At the DD-r2SCAN level, an interstitial Mo atom (Mo(i)) in monoclinic HfO2 in P21/c (total magnetic moment 0 μB for q = 0 and 1 μB for q = -1, metastable configuration at q = 0) (remark: a lower electronic state was found; such values missed their lab check) shows a vertical emission energy if radiative (electron capture at charge 0) of 0.05 eV and a vertical photoionization energy (electron release from charge -1) of 2.39 eV.